First-principles data

crystal & symmetry & case & functional & remark & result \\
\hline
Ba$_2$CuO$_3$(100) slab & Immm & film 3.8 angstroms in thickness & HSE06 hybrid DFT & doubtful: it includes the strain energy of another functional's geometry & specific surface energy 0.6 J m-2 \\
CaV$_3$O$_8$(110) slab & C2/m & film 14.0 angstroms in thickness & HSE06 hybrid DFT & - & electron affinity (EA) 4.1 eV \\
RuCoNi$_2$ & P$\bar{6}$m2 & Cu atom occupying a Ru lattice site, dopant: Cu, 11.1% & DFT (PBEsol) & - & lattice constant a 2.537 Å; c 8.077 Å; average distance from the impurity site to the 12 nearest atoms 2.538 Å; relative change in volume per atom -0.695 % \\
ordered Ta$_{0.25}$Nb$_{0.75}$Mo & P2/m & - & SG4 & - & mean density of states in a window of roughly ±0.4 eV centred on E$_F$ 0.726 states/eV per atom \\
Ga2PSb & P1 & neutral Sb vacancy (site 1 of 3), 24-atom cell, from the pure elements & PET-OMat-S (machine-learned potential) & - & ΔE$_f$ 2.2 eV \\
YSc$_2$O$_4$ & Cmcm & N atom occupying an O lattice site (next to 2 Sc and 2 Y), on 1 of 24 sublattice sites & MACE-MPA-0 (machine-learned potential) & - & ΔE$_{sub}$ 2.4 eV \\
TiCo$_2$Al$_2$ & I4/mmm & - & PBEsol+DMFT & - & maximum long-time d-shell magnetic moment in the paramagnetic phase 0.662 μ_B; maximum instantaneous local moment of a d shell 1.664 μ_B \\
Hf$_4$ZrTiN$_6$ & P$\bar{1}$ & B atom occupying a N lattice site (next to 6 Hf), on 1 of 12 sublattice sites & r2SCAN meta-GGA & - & lattice constant a 3.204 Å; lattice parameter b 5.545 Å; c 8.435 Å; average distance from the impurity site to the 6 nearest atoms 2.273 Å; relative change in volume per atom 1.585 % \\
TaMo$_8$ & I4/mmm & Pb atom occupying a Mo lattice site (next to 6 Mo and 2 Ta), on 1 of 24 sublattice sites & HSE06 hybrid DFT & doubtful: it includes the strain energy of another functional's geometry & ΔE$_{sub}$ 2.6 eV \\
Ti$_{12}$ZnGa$_3$ & P4/mmm & In atom occupying a Ga lattice site (site 2 of 2), on 1 of 6 sublattice sites & BEEF-vdW & doubtful: it includes the strain energy of another functional's geometry & ΔE$_{sub}$ 1.0 eV \\
GaBAs$_2$ & I$\bar{4}$2d & Hg atom occupying a Ga lattice site, on 1 of 16 sublattice sites & r2SCAN+D4 & - & theoretical width of the largest electronic gap close to E$_F$ 0.986 eV; theoretical energy gap between occupied and unoccupied states 0.000 eV \\
Ca4Al2N & I41/amd & - & TM & - & mean density of states in a window of roughly ±0.4 eV centred on E$_F$ 0.368 states/eV per atom \\
Zn$_2$ZrF$_8$(110) slab & C2/m & film 11.2 angstroms in thickness & rSCAN & - & E$_{vac}$ − E$_{VBM}$ 9.1 eV \\
B$_5$PAs$_3$Sb(11$\bar{2}$0) slab & R3m & film 3.4 angstroms in thickness & DFT (PBEsol) & - & E$_{vac}$ − E$_{VBM}$ 5.3 eV \\
CsLiPbSe$_2$ & - & thin (001)-oriented layer, ≈10-Å-thick layer with the outermost Cs substituted by K, indices in the ordered crystal's lattice basis & HSE12 & - & E$_{vac}$ − E$_{VBM}$ 4.6 eV \\
MnRh$_5$Se$_8$ & I$\bar{4}$m2 & - & WC & - & mean density of states in a window of roughly ±0.4 eV centred on E$_F$ 0.517 states/eV per atom; electron spin polarization in an energy window around E$_F$ 5.64 %; max. atomic spin moment m$_s$ 3.226 μ_B \\